Simulation summary

## Cs$_{16}$Ni$_{7}$MnF$_{48}$ in Fm-3m
r2SCAN+U results
formation energy: -2.49 eV/atom